DFT results

| Formula | Functional | d(As-H) to the leaving ligand in the reactant [angstrom] | Total Wiberg-Mayer bond index to the leaving ligand | Inverse compliance constant of the breaking bond [N/m] | Q_Bader(L), L = leaving ligand, reactant geometry [e] | Vertical bond dissociation energy, electronic energy only [kJ/mol] |
|---|---|---|---|---|---|---|
| gas-phase reaction AsH2 → AsH + H | PBE0-D3(BJ) | 1.523 | 1.00 | 280 | -0.27 | 299 |